Simulation summary

triclinic ZrHf4C4(22-1) surface in P-1, No. 2 by r2SCAN -> work function φ 3.42 eV
LaGa2Al2 in I4/mmm, (116) surface by r2SCAN -> work function φ 3.87 eV
HoSe2 in P4/nmm, (111) surface by r²SCAN+rVV10 -> work function φ 4.74 eV
rhombohedral Sc3GeTe2(01-18) surface in R-3m, No. 166 by r2SCAN -> work function φ 3.62 eV
tetragonal GaIn2Na(211) surface in P4/mmm, No. 123 by r²SCAN+rVV10 -> work function φ 3.25 eV
tetragonal WTa4(310) surface in I4/m, No. 87 by r²SCAN+rVV10 -> work function φ 4.96 eV
EuRhIn2 in Cmcm, (170) surface by r2SCAN -> work function φ 3.25 eV
monoclinic NiMg2CaGe3(20-1) surface in C2/m, No. 12, no spin by r2SCAN -> work function φ 3.00 eV
NbOsB in Pbam, (310) surface by r2SCAN -> work function φ 4.32 eV
Sc3Hf2Sb3 in P63/mcm, (11-22) surface by r²SCAN+rVV10 -> work function φ 3.63 eV
RuIr3O8 in Immm, (010) surface by r2SCAN -> work function φ 5.69 eV
tetragonal Ru4MgSi3(112) surface in P4/mmm, No. 123 by r2SCAN -> work function φ 4.57 eV
AlCr2B2 MAB phase(111) surface by r2SCAN -> work function φ 4.73 eV
rhombohedral molybdenum triboride(01-15) surface in R-3m, No. 166 by r2SCAN -> work function φ 4.21 eV
tetragonal Sn2Pr2Ca(100) surface in P4/mbm, No. 127 by r2SCAN -> work function φ 3.40 eV
tetragonal Pd3Mg2Sc3(104) surface in P4/mmm, No. 123 by r2SCAN -> work function φ 3.66 eV
TiNb4Mo3 in R-3m, (11-20) surface by PBEsol -> work function φ 4.56 eV
monoclinic Ni3Te2(100) surface in P21/m, No. 11 by r²SCAN+rVV10 -> work function φ 4.53 eV
tetragonal Cu3SiTe4(101) surface in I-42m, No. 121 by r²SCAN+rVV10 -> work function φ 5.08 eV
SrPtSi in P213, (100) surface by r²SCAN+rVV10 -> work function φ 3.38 eV
orthorhombic Ti2BC(101) surface in Cmcm, No. 63 by r2SCAN -> work function φ 4.18 eV
tetragonal AlCo4Mn3(114) surface in I4/mmm, No. 139 by r2SCAN -> work function φ 4.52 eV
orthorhombic Cu2AgSbS4(120) surface in Pmn21, No. 31 by r2SCAN -> work function φ 5.40 eV
orthorhombic AlZn2Sc3(110) surface in Cmmm, No. 65 by r²SCAN+rVV10 -> work function φ 3.72 eV
rhombohedral HfSrSb2(10-14) surface in R-3m, No. 166 by r²SCAN+rVV10 -> work function φ 3.92 eV
Mn3Al2B2 in Cmmm, (111) surface by r2SCAN -> work function φ 4.67 eV
trigonal strontium digermanide(10-11) surface by r2SCAN -> work function φ 3.39 eV
hexagonal GaHf4N2(0001) surface in P63/mmc, No. 194 by r2SCAN -> work function φ 4.55 eV
orthorhombic In4RhPr(011) surface in Pmma, No. 51 by r²SCAN+rVV10 -> work function φ 3.42 eV
orthorhombic Ga3Zn2Mg3(112) surface in Pmmm, No. 47 by r2SCAN -> work function φ 3.91 eV
rhombohedral yttrium monoxide(01-12) surface in R-3m, No. 166 by r2SCAN -> work function φ 2.71 eV
orthorhombic Al5FeTc4(015) surface in Pmmm, No. 47 by r2SCAN -> work function φ 4.43 eV